Calculated properties

Formula & System & Theory & ECN(Zn) & Average first-shell bond length of Zn [Å] & ECN(Zr) & Average first-shell bond length of Zr [Å] & ECN(O) & Average first-shell bond length of O [Å] \\
\hline
Zn-doped antipolar orthorhombic Pbca ZrO$_2$ with 9.38% Zn on the cation sites and 4.69% charge-compensating O vacancies on the O sites & stress-free, Zr$_{29}$Zn$_3$O$_{61}$ SQS supercell, one configuration & r²SCAN+rVV10 & 4.9 & 2.072 & 6.6 & 2.140 & 3.4 & 2.135 \\